Formula & System & Method & Remark & Result \\
\hline
bare W(110) surface & reaction CH3O3S* → CH3O2S* + O* at a full inhibitor layer of methanesulfonic acid (bound by MeSO3H → CH3SO3* + ½ H2; 6.1 per nm²), 1.48 nm² cell & transition-state theory on rev-vdW-DF2//r2SCAN+rVV10 & r2SCAN+rVV10 missed its lab check on layers' densities and losses; faster ways of decomposing weren't searched; the products may lie far above their lowest places & log10 of net reaction events per site per second at 150 °C, disregarding competing reactions 0.1; log10 of net reaction events per site per second at 250 °C, disregarding competing reactions 2.7; log10 of net reaction events per site per second at 350 °C, disregarding competing reactions 4.5; log10 of net reaction events per site per second at 450 °C, disregarding competing reactions 5.7 \\
amorphous Si$_{3}$N$_{4}$ with 4.3 NH$_{2}$ and 4.3 NH per 100 Å² of surface & reaction [C4H7O2]* + MoO2Cl2 → Cl* + [C4H7O2]MoO2Cl at a full inhibitor layer of butanoic acid (bound by nPrCOOH + NH2* → C4H7O2* + NH3; 4.3 per nm²), less one molecule per cell,, 1.16 nm² cell, gas at 10 Pa & transition-state theory on ωB97M-V//r2SCAN+rVV10 & not checked against measurements; an unconfirmed saddle; its edge-sharing tetrahedra may be unusually reactive; one patch of a glass that a learned potential made; the slab has a lower form; with estimated vibrations & log10 of net reaction events per site per second at 250 °C, disregarding competing reactions -8.4; log10 of net reaction events per site per second at 400 °C, disregarding competing reactions -6.7; log10 of net reaction events per site per second at 550 °C, disregarding competing reactions -5.6 \\